Relaxed structures from a DFT study of H on N's site at the threading screw (c-type) dislocation in AlN (P63mc)

They can include metastable forms and reference structures, such as a clean host or a free molecule. Learned potentials proposed many of the starting structures, and made any amorphous part.

The defect in the dipole's cell (Al336HN335, charge -2), relaxed in r2SCAN:
672
Lattice="17.0646 -18.8737 2.4891 20.2065 18.8737 -2.4891 0 0 9.9566" pbc="T T T"
N 26.641 11.689 -1.422
N 17.366 11.681 -1.307
N 15.807 14.364 -1.259
N 20.456 11.691 -1.194
N 23.55 11.694 -1.234
N 18.899 14.404 -1.07
Al 14.23 9.892 -1.012
N 22 14.402 -1.034
Al 26.666 9.882 -0.887
Al 15.805 7.222 -0.821
Al 25.119 7.184 -0.776
Al 17.348 9.889 -0.754
Al 15.777 12.566 -0.793
N 20.438 17.105 -0.769
Al 18.906 7.188 -0.651
Al 20.454 9.885 -0.65
Al 23.561 9.884 -0.697
Al 25.113 12.578 -0.674
Al 17.357 4.502 -0.564
Al 23.584 4.479 -0.56
Al 22.015 7.183 -0.636
Al 18.891 12.586 -0.602
Al 22.002 12.582 -0.564
Al 20.466 4.491 -0.486
Al 17.315 15.274 -0.466
Al 20.437 15.275 -0.364
N 4.904 4.5 -0.101
Al 1.783 0.883 0.105
Al 4.885 0.882 0.101
N 7.974 4.607 0.102
Al 14.127 -0.919 0.194
Al 26.578 -0.943 0.199
Al 35.935 0.884 0.153
N 31.219 1.936 0.203
N 9.33 2.069 0.175
N 32.849 4.562 0.196
Al 7.933 0.928 0.257
Al 32.777 0.903 0.318
N 9.595 7.197 0.406
Al 15.775 -3.576 0.487
Al 25.092 -3.602 0.492
Al 6.444 3.594 0.488
N 11.157 9.885 0.548
N 11.068 -4.492 0.599
Al 29.551 -1.186 0.561
N 11.157 4.495 0.592
N 29.696 4.567 0.622
N 29.782 -4.532 0.677
Al 11.063 1.502 0.672
Al 12.67 -3.522 0.821
Al 7.975 6.345 0.811
N 12.71 7.198 0.764
N 28.175 7.224 0.848
Al 26.602 -6.354 0.883
Al 28.092 -3.766 0.902
Al 31.316 3.654 0.906
Al 9.444 3.768 0.887
N 14.259 9.898 0.89
N 12.875 1.958 1.04
N 26.626 9.892 1.014
N 7.976 -4.481 1.057
N 28.053 1.936 1.111
N 14.285 4.55 1.096
N 26.582 4.553 1.061
N 15.819 7.208 1.08
N 25.069 7.211 1.123
N 17.361 9.901 1.144
N 15.801 12.615 1.099
Al 11.131 -6.279 1.175
N 31.34 -1.844 1.16
N 9.558 -1.736 1.226
Al 11.118 6.301 1.17
Al 29.77 6.32 1.25
N 18.904 7.181 1.249
N 20.45 9.894 1.25
N 23.536 9.903 1.204
N 25.086 12.601 1.228
Al 9.569 -8.985 1.307
Al 29.738 -6.288 1.287
N 17.352 4.471 1.337
N 23.539 4.478 1.342
N 21.994 7.185 1.265
Al 12.674 8.999 1.324
N 18.904 12.607 1.296
N 21.994 12.603 1.336
N 4.897 -4.474 1.352
Al 29.615 1.02 1.448
N 20.448 4.47 1.416
N 17.35 15.318 1.425
Al 8.013 -6.299 1.548
Al 9.563 -3.618 1.514
N 6.423 -1.774 1.535
N 25.068 1.771 1.501
Al 28.179 3.703 1.498
Al 28.216 8.995 1.45
Al 14.218 11.7 1.492
N 20.444 15.303 1.534
N 15.777 1.748 1.573
N 21.996 1.764 1.646
Al 12.708 3.68 1.559
Al 14.239 6.344 1.577
Al 26.649 6.323 1.606
Al 15.786 9.009 1.629
Al 31.262 -3.58 1.672
N 3.341 -1.77 1.683
N 34.369 -1.755 1.685
N 18.889 1.765 1.654
Al 25.1 8.989 1.705
Al 26.648 11.657 1.662
Al 17.34 6.296 1.81
Al 23.558 6.287 1.833
Al 18.892 8.989 1.802
Al 22.001 8.985 1.828
Al 17.329 11.698 1.765
Al 23.549 11.684 1.845
Al 15.733 14.427 1.774
Al 6.462 -3.61 1.921
Al 15.781 3.607 1.91
Al 25.121 3.601 1.899
Al 20.451 6.288 1.899
Al 20.44 11.686 1.882
N 17.309 -0.93 1.98
N 20.43 -0.928 1.959
N 23.532 -0.936 1.973
N 1.786 0.923 2.006
N 4.891 0.929 2.007
N 35.941 0.931 2.05
Al 18.871 14.386 2.009
Al 21.991 14.379 2.043
Al 3.347 -3.602 2.088
N 14.102 -0.974 2.115
N 26.592 -0.945 2.072
N 7.939 0.942 2.122
Al 26.622 0.913 2.118
Al 18.896 3.597 2.061
Al 22.011 3.593 2.058
N 18.874 -3.612 2.247
Al 7.873 -0.885 2.232
Al 10.665 -0.714 2.205
Al 14.148 0.947 2.183
N 32.793 0.939 2.213
N 18.857 -14.379 2.341
N 21.986 -3.618 2.256
Al 32.7 -0.964 2.328
Al 4.881 -0.912 2.347
Al 17.331 0.91 2.325
Al 20.452 0.907 2.345
Al 23.565 0.908 2.312
Al 20.427 17.072 2.3
N 15.738 -14.372 2.434
N 20.427 -6.299 2.43
N 15.757 -3.614 2.383
N 25.097 -3.631 2.397
H 29.419 -1.345 2.387
Al 1.78 -0.911 2.394
Al 35.922 -0.91 2.403
N 10.969 1.001 2.433
N 6.465 3.618 2.394
N 17.31 -11.687 2.516
N 20.419 -11.685 2.488
N 18.87 -8.991 2.517
N 17.32 -6.297 2.486
N 23.54 -6.313 2.524
N 23.515 -11.658 2.608
N 15.768 -8.993 2.629
N 21.975 -8.986 2.551
Al 18.882 -1.78 2.65
N 14.205 -11.656 2.688
N 25.093 -9.014 2.733
N 14.211 -6.329 2.687
N 12.64 -3.673 2.726
Al 15.751 -1.765 2.721
Al 21.994 -1.783 2.653
Al 25.085 -1.776 2.749
Al 3.336 1.778 2.687
N 9.549 3.693 2.747
N 8.019 6.32 2.711
N 26.637 -6.357 2.78
N 28.169 -3.762 2.755
Al 6.423 1.783 2.783
Al 34.377 1.757 2.818
N 31.298 3.727 2.785
Al 17.301 -15.299 2.888
Al 20.407 -15.299 2.865
N 12.646 -8.975 2.88
Al 20.436 -4.478 2.899
Al 14.189 -15.294 3.049
Al 18.866 -12.601 3.037
N 11.083 -11.649 2.983
Al 17.335 -4.476 2.959
Al 23.539 -4.485 2.977
Al 28.092 -1.913 3.006
Al 4.896 4.48 2.975
Al 15.764 -12.597 3.136
Al 21.961 -12.592 3.085
Al 17.329 -9.899 3.143
Al 20.422 -9.891 3.107
Al 18.882 -7.185 3.065
Al 21.976 -7.18 3.09
N 11.085 -6.29 3.076
Al 9.489 1.849 3.054
N 11.159 6.272 3.071
N 29.74 6.333 3.148
Al 23.509 -9.879 3.223
N 9.532 -8.972 3.206
Al 15.792 -7.2 3.189
N 29.786 -6.269 3.191
Al 14.247 -4.531 3.171
Al 31.365 1.928 3.237
Al 7.971 4.519 3.233
N 12.711 8.965 3.224
Al 14.23 -9.881 3.322
Al 25.066 -7.211 3.272
Al 26.603 -4.542 3.26
Al 12.73 -1.951 3.312
N 29.671 1.174 3.324
Al 32.884 4.535 3.274
Al 12.674 -12.56 3.377
N 7.953 -6.321 3.449
N 9.421 -3.719 3.384
N 28.126 3.738 3.38
N 28.19 9.004 3.35
N 14.27 11.666 3.389
Al 26.634 -9.879 3.476
Al 12.681 -7.192 3.473
N 12.676 3.525 3.457
N 14.253 6.27 3.472
N 26.617 6.328 3.509
Al 9.564 7.189 3.475
N 15.812 8.972 3.528
Al 11.122 -9.879 3.613
Al 28.192 -7.179 3.586
N 31.301 -3.431 3.592
N 25.083 8.995 3.606
Al 11.126 9.888 3.627
N 26.634 11.677 3.562
Al 11.102 -4.505 3.665
Al 11.075 4.495 3.689
Al 29.774 4.53 3.714
N 17.353 6.266 3.709
N 23.54 6.276 3.736
N 18.911 8.969 3.701
N 22 8.981 3.73
N 17.377 11.667 3.66
N 23.548 11.698 3.746
N 15.862 14.352 3.658
Al 9.565 -7.2 3.832
Al 29.721 -4.447 3.782
N 6.423 -3.574 3.831
N 10.962 -1.372 3.799
N 15.794 3.562 3.802
N 25.087 3.578 3.806
N 20.451 6.269 3.8
N 20.458 11.687 3.784
Al 12.666 7.19 3.853
Al 28.218 7.203 3.924
N 18.916 14.392 3.91
N 22.009 14.402 3.945
N 3.333 -3.571 3.987
N 26.591 0.881 3.978
Al 28.086 1.974 4.009
N 18.896 3.57 3.959
N 21.995 3.569 3.959
Al 14.228 9.885 3.97
N 7.896 -0.869 4.078
N 14.141 0.867 4.098
Al 26.661 9.877 4.097
Al 7.963 -4.591 4.173
Al 9.284 -2.051 4.21
N 4.872 -0.878 4.246
N 17.323 0.877 4.218
N 20.443 0.878 4.245
N 23.546 0.875 4.214
Al 14.208 4.489 4.151
Al 26.649 4.552 4.183
Al 15.783 7.19 4.156
Al 25.103 7.203 4.21
Al 17.345 9.876 4.219
Al 15.8 12.56 4.16
N 20.477 17.106 4.203
N 1.784 -0.879 4.292
N 35.948 -0.868 4.295
N 32.797 -0.838 4.254
Al 12.488 1.773 4.263
Al 18.896 7.182 4.325
Al 22.006 7.185 4.343
Al 20.45 9.882 4.327
Al 23.555 9.89 4.283
Al 25.114 12.581 4.305
Al 4.893 -4.502 4.431
Al 17.329 4.491 4.412
Al 23.569 4.488 4.42
Al 18.896 12.576 4.375
Al 22.003 12.583 4.414
N 18.902 -1.811 4.549
Al 20.454 4.489 4.493
Al 17.343 15.266 4.503
N 15.815 -1.821 4.617
N 22.012 -1.814 4.554
N 3.364 1.805 4.588
Al 15.727 1.803 4.594
Al 25.142 1.793 4.611
Al 20.451 15.275 4.608
Al 6.423 -1.809 4.672
N 25.133 -1.824 4.651
Al 34.354 -1.79 4.717
N 6.505 1.805 4.684
Al 18.886 1.804 4.723
Al 22.014 1.8 4.725
N 34.416 1.824 4.721
N 17.303 -15.264 4.788
N 20.416 -15.266 4.766
N 20.445 -4.502 4.8
N 28.25 -1.961 4.838
Al 3.333 -1.808 4.766
Al 31.157 -1.603 4.755
N 14.185 -15.26 4.947
N 18.87 -12.582 4.938
N 17.337 -4.505 4.858
N 23.563 -4.513 4.879
N 9.686 1.852 4.911
N 4.927 4.491 4.878
N 15.756 -12.575 5.037
N 21.978 -12.578 4.986
N 17.326 -9.897 5.044
N 20.431 -9.889 5.008
N 18.884 -7.197 4.965
N 21.992 -7.195 4.991
Al 20.463 -0.885 5.036
N 23.536 -9.888 5.122
N 15.79 -7.222 5.089
N 14.271 -4.607 5.068
N 12.919 -2.066 5.144
Al 26.765 -0.959 5.133
Al 17.363 -0.882 5.052
Al 23.579 -0.884 5.055
Al 1.798 0.883 5.084
Al 4.919 0.879 5.09
Al 35.96 0.882 5.137
N 31.449 2.024 5.083
N 8.05 4.507 5.123
Al 17.29 -17.097 5.198
N 14.211 -9.87 5.222
N 25.101 -7.225 5.169
N 26.671 -4.562 5.151
Al 14.318 -0.924 5.221
Al 8.116 0.922 5.187
N 32.872 4.58 5.172
N 12.656 -12.529 5.272
Al 18.9 -3.577 5.326
Al 22.006 -3.58 5.333
Al 32.872 0.921 5.3
Al 29.895 0.958 5.293
Al 18.859 -14.4 5.418
N 26.667 -9.898 5.375
N 12.652 -7.193 5.375
Al 15.801 -3.592 5.449
N 9.607 7.182 5.374
Al 15.754 -14.4 5.509
N 11.094 -9.868 5.512
N 28.239 -7.214 5.484
Al 20.439 -6.278 5.508
Al 25.112 -3.588 5.482
Al 6.468 3.576 5.482
N 11.155 9.865 5.526
Al 17.323 -11.7 5.594
Al 20.418 -11.692 5.566
Al 18.881 -8.988 5.594
Al 21.974 -8.98 5.631
Al 17.345 -6.285 5.56
Al 23.541 -6.284 5.605
N 11.091 -4.491 5.564
Al 11.188 -1.494 5.648
N 11.178 4.493 5.582
N 29.742 4.535 5.608
Al 23.507 -11.678 5.695
Al 15.795 -9 5.71
N 9.538 -7.187 5.732
N 29.836 -4.506 5.678
Al 14.231 -11.672 5.768
Al 25.077 -8.997 5.812
Al 14.271 -6.342 5.78
Al 28.192 -3.558 5.837
N 28.221 1.815 5.849
Al 9.575 3.525 5.807
Al 8.013 6.288 5.782
N 12.707 7.181 5.751
N 28.187 7.215 5.822
Al 26.637 -6.311 5.855
Al 12.805 -3.764 5.855
Al 31.365 3.66 5.916
N 14.263 9.872 5.868
Al 12.679 -8.987 5.959
N 9.377 -1.953 6.022
N 14.275 4.483 6.033
N 26.642 9.905 5.996
Al 11.124 -11.668 6.066
Al 11.13 -6.295 6.141
N 7.965 -4.544 6.078
N 26.658 4.493 6.076
N 15.816 7.182 6.053
N 25.095 7.193 6.108
N 17.377 9.863 6.119
N 15.858 12.518 6.062
N 12.695 1.741 6.197
Al 11.115 6.28 6.16
Al 29.775 6.297 6.223
N 18.913 7.169 6.227
N 22.007 7.176 6.245
N 20.46 9.885 6.229
N 23.549 9.898 6.183
N 25.101 12.609 6.204
Al 9.572 -8.987 6.284
Al 29.741 -6.276 6.27
N 4.898 -4.467 6.331
N 17.356 4.472 6.315
N 23.57 4.457 6.322
Al 12.675 8.984 6.303
N 18.921 12.587 6.278
N 22.008 12.6 6.314
N 20.463 4.465 6.395
Al 28.225 8.991 6.428
N 17.38 15.286 6.414
Al 9.543 -3.674 6.538
N 25.184 1.718 6.517
N 15.829 1.774 6.498
Al 28.27 3.537 6.473
Al 12.687 3.622 6.491
Al 14.235 6.299 6.532
Al 14.234 11.672 6.458
N 20.468 15.3 6.509
Al 8.009 -6.337 6.551
N 31.56 -1.836 6.553
N 34.503 -1.772 6.616
N 6.475 -1.744 6.568
N 18.914 1.767 6.625
N 22.031 1.758 6.627
Al 26.681 6.287 6.59
Al 15.789 8.986 6.602
Al 26.673 11.684 6.639
Al 31.365 -3.658 6.678
N 3.365 -1.765 6.668
Al 25.117 8.984 6.683
Al 17.363 11.645 6.748
Al 17.345 6.292 6.788
Al 23.575 6.274 6.812
Al 18.906 8.972 6.782
Al 22.013 8.979 6.807
Al 23.566 11.683 6.821
Al 15.846 14.263 6.798
Al 6.47 -3.604 6.9
N 20.461 -0.928 6.937
Al 15.79 3.61 6.888
Al 25.161 3.567 6.881
Al 20.462 6.281 6.878
Al 20.458 11.676 6.861
N 17.356 -0.93 6.958
N 23.584 -0.945 6.952
N 1.805 0.926 6.986
N 4.932 0.931 6.985
N 35.955 0.931 7.043
Al 18.908 3.597 7.035
Al 22.03 3.587 7.039
Al 18.906 14.37 6.985
Al 22.012 14.376 7.021
N 17.309 -17.064 7.1
Al 3.356 -3.599 7.069
N 26.79 -1.045 7.053
N 14.312 -0.938 7.086
Al 26.837 0.866 7.109
N 8.142 0.976 7.107
N 18.89 -3.613 7.227
N 22.001 -3.621 7.233
Al 8.105 -0.945 7.173
Al 30.258 -0.563 7.204
Al 11.579 0.728 7.176
Al 14.375 0.888 7.197
N 32.83 0.942 7.188
N 18.869 -14.38 7.319
Al 4.923 -0.909 7.329
Al 33.018 -0.907 7.337
Al 17.373 0.911 7.299
Al 20.479 0.906 7.322
Al 23.617 0.897 7.287
Al 20.462 17.064 7.289
N 15.752 -14.366 7.41
N 20.435 -6.303 7.409
N 15.78 -3.618 7.355
N 25.112 -3.644 7.378
N 11.285 -0.989 7.403
Al 1.81 -0.909 7.374
Al 35.995 -0.911 7.39
N 6.485 3.614 7.378
N 17.316 -11.686 7.495
N 20.428 -11.69 7.467
N 18.876 -8.994 7.496
N 21.984 -8.997 7.53
N 17.328 -6.301 7.462
N 23.546 -6.316 7.505
N 23.538 -11.69 7.592
N 15.772 -8.99 7.61
Al 18.912 -1.781 7.631
Al 22.023 -1.785 7.629
N 14.212 -11.649 7.667
N 25.097 -9.023 7.709
N 26.649 -6.374 7.743
N 14.226 -6.318 7.68
N 28.21 -3.757 7.73
N 12.698 -3.689 7.715
Al 15.825 -1.782 7.742
Al 25.154 -1.785 7.699
Al 3.359 1.779 7.662
Al 6.493 1.766 7.719
N 9.604 3.677 7.713
N 8.031 6.329 7.675
Al 20.421 -15.3 7.843
Al 34.377 1.779 7.816
N 31.304 3.685 7.803
Al 17.311 -15.298 7.865
N 12.647 -8.971 7.858
Al 17.348 -4.483 7.934
Al 20.447 -4.48 7.877
N 29.668 1.042 7.916
Al 14.207 -15.288 8.02
Al 18.872 -12.602 8.016
N 11.088 -11.647 7.966
Al 18.888 -7.187 8.043
N 11.089 -6.268 8.042
Al 23.547 -4.486 7.961
Al 12.762 -1.844 8.019
Al 4.906 4.473 7.956
Al 15.769 -12.593 8.114
Al 21.972 -12.602 8.066
Al 17.332 -9.899 8.123
Al 20.426 -9.895 8.086
Al 21.982 -7.187 8.069
N 11.161 6.293 8.062
N 29.733 6.307 8.121
Al 23.52 -9.898 8.2
N 9.537 -8.96 8.185
Al 15.801 -7.198 8.177
Al 25.072 -7.218 8.244
N 29.781 -6.325 8.167
Al 26.62 -4.562 8.201
Al 14.276 -4.517 8.199
Al 7.997 4.532 8.162
N 12.713 8.977 8.202
Al 14.232 -9.876 8.303
Al 28.188 -2.012 8.258
Al 31.205 1.879 8.251
Al 9.515 1.954 8.298
Al 32.884 4.52 8.26
N 28.192 8.995 8.327
Al 12.683 -12.553 8.358
Al 12.683 -7.185 8.447
N 7.995 -6.266 8.446
N 9.574 -3.519 8.436
N 28.173 3.536 8.386
N 12.825 3.723 8.361
N 14.293 6.326 8.432
N 14.267 11.669 8.36
Al 26.633 -9.897 8.452
N 31.461 -3.811 8.53
N 26.641 6.282 8.485
Al 9.565 7.192 8.459
N 15.821 8.992 8.503
Al 11.123 -9.877 8.594
Al 28.187 -7.205 8.568
Al 11.145 4.508 8.648
N 25.093 8.985 8.581
Al 11.123 9.883 8.606
Al 11.174 -4.49 8.662
Al 29.763 -4.519 8.747
N 29.899 -1.522 8.67
Al 29.752 4.5 8.686
N 17.365 6.276 8.691
N 23.55 6.266 8.711
N 18.913 8.976 8.683
N 22.004 8.979 8.708
Al 9.582 -7.185 8.822
N 6.455 -3.56 8.791
N 11.284 1.378 8.776
N 25.096 3.548 8.775
N 15.824 3.576 8.797
N 20.458 6.27 8.778
Al 12.681 7.205 8.82
N 18.913 3.571 8.935
N 22.006 3.567 8.937
Al 28.22 7.192 8.905
N 3.356 -3.571 8.968
N 26.679 0.797 9.027
N 14.348 0.871 9.044
Al 8.044 -4.486 9.131
N 8.112 -0.865 9.089
Al 26.685 4.478 9.127
Al 14.286 4.594 9.148
N 4.929 -0.877 9.222
N 32.957 -0.872 9.19
N 17.374 0.878 9.198
N 20.461 0.876 9.221
N 23.563 0.863 9.18
Al 28.348 1.713 9.152
Al 12.964 2.055 9.184
Al 31.521 -2.066 9.26
Al 9.77 -1.769 9.25
N 1.812 -0.881 9.273
N 35.99 -0.88 9.291
Al 4.925 -4.493 9.406
N 18.871 -1.81 9.532
N 21.98 -1.82 9.527
N 25.055 -1.851 9.592
Al 6.528 -1.802 9.588
N 15.736 -1.806 9.644
N 3.34 1.808 9.561
N 6.431 1.821 9.615
Al 15.827 1.81 9.632
Al 25.176 1.778 9.559
N 20.426 -15.265 9.742
Al 3.373 -1.807 9.738
Al 34.427 -1.812 9.747
Al 18.917 1.806 9.708
Al 22.033 1.797 9.699
N 34.357 1.817 9.715
N 17.31 -15.261 9.765
N 17.31 -4.497 9.837
N 20.429 -4.503 9.778
N 14.194 -15.253 9.922
N 18.87 -12.58 9.916
N 18.872 -7.193 9.945
N 23.54 -4.523 9.86
N 12.555 -1.851 9.876
N 15.756 -12.571 10.015
N 21.981 -12.584 9.966
N 17.318 -9.888 10.023
N 20.426 -9.89 9.987
N 21.981 -7.2 9.968
Al 17.324 -0.879 10.042
Al 20.44 -0.886 10.014
Al 23.536 -0.89 10.024
N 23.529 -9.895 10.097
N 15.764 -7.194 10.073
N 25.079 -7.249 10.142
N 26.603 -4.645 10.095
N 14.192 -4.509 10.09
N 27.934 -2.12 10.09
Al 17.302 -17.091 10.178
N 14.205 -9.868 10.201
N 12.652 -12.54 10.254
N 12.637 -7.186 10.344
Al 18.883 -3.577 10.304
Al 21.989 -3.583 10.312
Al 18.865 -14.399 10.396
N 26.662 -9.901 10.355
Al 15.758 -14.396 10.488
Al 20.419 -11.694 10.543
N 11.089 -9.873 10.492
N 28.223 -7.224 10.471
Al 17.332 -6.277 10.543
Al 20.43 -6.278 10.486
Al 17.321 -11.695 10.573
Al 18.876 -8.985 10.573
Al 21.97 -8.983 10.607
Al 23.53 -6.291 10.579
Al 14.227 -11.673 10.747
Al 23.51 -11.682 10.665
Al 15.782 -8.985 10.688
N 9.541 -7.182 10.719
Al 25.067 -9.011 10.79
Al 14.23 -6.29 10.752
Al 12.673 -8.98 10.936
Al 11.116 -11.679 11.04
N 17.291 -17.064 12.077
